Computed values

NbMoAl2 (#99) by DFT-PBEsol => B0 156 GPa
Fe3Al2Si3 (#2), Se substituting for Si (Se_{Si}) (11-fold site), 1 out of 12 by PET-OMat-S (machine-learned potential) => energy of substitution 1.9 eV
Mg2Rh6C (#225), P substituting for C (P_{C}), 1 out of 4 by DFT-PBEsol => energy of substitution -1.1 eV
Ti3N (#167), neutral Ti vacancy (V_{Ti}), 32-atom supercell, Ti-rich conditions by DFT-PBEsol => ΔEf 3.7 eV
K2SiH6 (P-3m1), (11-20) surface, 5.3 Å film by DFT-r2SCAN => surface energy per unit area 0.4 J/m^2
monoclinic EuNbO4 by DFT-PBEsol => a-axis length 7.080 Å, lattice parameter b 11.02 Å, length of lattice vector c 5.099 Å
Sc2Ni2In (#127), (100) face, film thickness 3.5 Å by DFT-PBEsol (remark: doubtful) => electronic density of states near the Fermi level (within about 0.2 eV) 0.813 states/eV per atom
In4NP2As (#25), C substituting for N (C_{N}), 1 out of 4 by DFT-HSE06 => electronic density of states near the Fermi level (within about 0.4 eV) 0.137 states/eV per atom
H2FePO5 (C2/c), N substituting for O (next to 2 H), 5% N by DFT-PBEsol (remark: not the ground state; doubtful: the cell isn't fully relaxed) => theoretical E_gap (HOMO-LUMO) 0.041 eV
MgCo (#227), neutral Co vacancy (V_{Co}) (site 2 of 2), supercell size: 24 atoms by DFT-HSE06 => electronic density of states near the Fermi level (within about 0.4 eV) 0.292 states/eV per atom, spin polarisation near the Fermi level -8.30 %, net magnetic moment of the simulation cell (spin only) 19.79 μ_B, largest atomic spin magnetic moment 2.177 μ_B
LaYMn4Si4 (P4/mmm), neutral Si-on-Mn antisite, 30-atom cell by DFT-HSE06 => electronic density of states near the Fermi level (within about 0.4 eV) 0.377 states/eV per atom, spin polarisation near the Fermi level -38.46 %, net magnetic moment of the simulation cell (spin only) 39.52 μ_B, largest atomic spin magnetic moment 3.759 μ_B
Ti4IrCu, (110) thin film, ~8 Å thick, outermost Cu replaced by Au by HISS (remark: doubtful) => WF 4.1 eV
Th2S2SeH2 (#166) by rVV10 (remark: without LO-TO splitting) => highest-frequency Γ mode without LO–TO splitting 1071 1/cm
Sr2Pd3AsP2 (#71), neutral Sr vacancy (V_{Sr}) (next to 4 As, 2 P and 8 Pd), supercell size: 32 atoms by DFT-r2SCAN => mean radial shift ⟨Δr⟩ of the defect's first neighbours (negative if inward) -0.012 Å, greatest distance moved by any host atom 0.080 Å
La2Rh4InSn3 (#115), neutral antisite In on the Sn sublattice (In_{Sn}) (4-fold site), 30 atoms per supercell, pure elements as reference by DFT-PBEsol => ΔEf 0.5 eV
Co5Ni2, (001) film, about 11 Å thick ({210} on the underlying cubic axes), with Ru for the outermost Co by AM05 => electronic density of states near the Fermi level (within about 0.2 eV) 1.238 states/eV per atom, spin polarisation near the Fermi level -26.13 %, largest atomic spin magnetic moment 1.630 μ_B
ThIrAl (P-62m), (10-10) surface, 18.5 Å film by DFT-HSE06 => theoretical energy band gap 0.0 eV
monoclinic NiWO4, Au substituting for Ni (Au_{Ni}), 1 out of 4 by DFT-r2SCAN (remark: not the ground state) => a-axis length 4.655 Å, lattice parameter b 5.779 Å, length of lattice vector c 4.950 Å, average distance from the dopant site to its 6 nearest neighbors 2.219 Å, per-atom volume change ΔV/V0 4.666 %
ordered Sr0.5Ca1.5Zn (#123), (101) face, film thickness 14.3 Å by DFT-PBEsol => surface energy per unit area 0.7 J/m^2
Hf5TiN6 (#155), neutral Hf vacancy (V_{Hf}) (site 2 of 2), supercell size: 48 atoms by r²SCAN+SOC => electronic density of states near the Fermi level (within about 0.4 eV) 0.271 states/eV per atom
ZrTiN2 (P4mm) by DFT-HSE06 => electronic density of states near the Fermi level (within about 0.4 eV) 0.321 states/eV per atom
Ag2CuAl4 (Imm2), (010) surface, 5.8 Å film by DFT-r2SCAN (remark: doubtful: the cell's symmetry or starting geometry may have kept it from a lower structure) => mean NN distance 2.654 Å, extent of the slab's atomic coordinates along the surface normal 4.255 Å, shortest interatomic distance 2.511 Å
Y3PdAg2 (#164) by r²SCAN+SOC (remark: doubtful: it includes the strain energy of another functional's geometry) => ΔEf -0.5 eV per atom
LuAuIn (P31m), Cd substituting for Au (next to 3 In and 6 Lu), 1 in 9 by optB88-vdW (remark: doubtful: it includes the strain energy of another functional's geometry) => energy of substitution 1.2 eV